DFT results

When the band of the antisymmetric deformation of CH3 bonded to N (12 modes per cell) at the reacting site after the step Ge-O-H* + Hf(NMe2)4 → Ge-O-Hf(NMe2)3* + HNMe2 (earlier: GeCl4 binds at O-H and loses Cl as HCl, then H2O replaces the grafted group's Cl with OH, releasing HCl (three times)) on α-cristobalite SiO₂(101) surface with 4.9 single silanol groups per nm² (1.6 nm² surface cell) is calculated with DFT (PBEsol) (remark: not checked against measurements; the product may have lower forms), the IR band intensity per simulation cell (electric field along the surface normal) is 22 km/mol.